DFT results

According to r²SCAN+U, ZnMnAsO6 in P-31c has a mean phonon frequency of 390 cm-1, a Debye temperature of the mean phonon frequency of 747 K, a widest phonon gap of 50 cm-1, a zero point energy of 72.5 meV/atom and an isochoric specific heat at 298 K of 0.565 J/(g K).
According to r²SCAN+rVV10, Sc2Se3 (scandium selenide) in P21/m has a mean phonon frequency (Sc) of 207 cm-1 and a mean phonon frequency (Se) of 142 cm-1.
At the r²SCAN+U level, FeScIrO6 (iron scandium iridium oxide) in P-31c shows a mean phonon frequency (Fe) of 195 cm-1, a mean phonon frequency (Sc) of 264 cm-1, a mean phonon frequency (Ir) of 196 cm-1 and a mean phonon frequency (O) of 449 cm-1.
At the DFT (r2SCAN) level, CaIn2O4 (calcium indium oxide) in Cmcm shows a mean phonon frequency (Ca) of 221 cm-1, a mean phonon frequency (In) of 174 cm-1 and a mean phonon frequency (O) of 398 cm-1.
According to DFT (r2SCAN), CuZrNS in R-3m has a mean phonon frequency (Cu) of 116 cm-1, a mean phonon frequency (Zr) of 202 cm-1, a mean phonon frequency (N) of 521 cm-1 and a mean phonon frequency (S) of 249 cm-1.
At the DFT (r2SCAN) level, ScFeGe in P-62m shows a mean phonon frequency of 188 cm-1, a Debye temperature of the mean phonon frequency of 361 K, a widest phonon gap of 19 cm-1, a zero point energy of 35.0 meV/atom and an isochoric specific heat at 298 K of 0.401 J/(g K).
At the DFT (r2SCAN) level, Hf2NbC3 (hafnium niobium carbide) in P-3m1 shows a mean phonon frequency (Hf) of 159 cm-1, a mean phonon frequency (Nb) of 194 cm-1 and a mean phonon frequency (C) of 568 cm-1.
At the DFT (r2SCAN) level, CoNi7Si8 (cobalt nickel silicide) in P-1 shows a mean phonon frequency (Co) of 239 cm-1, a mean phonon frequency (Ni) of 214 cm-1 and a mean phonon frequency (Si) of 317 cm-1.